Task: estimate the GGA-PBE result for Sn4Cu3Au in P-3m1 (remark: doubtful: the cell and its end members may not have kept one structure).
Answer: ΔH_mix relative to SnCu (P63/mmc) and SnAu (P63/mmc) -6.922 meV per atom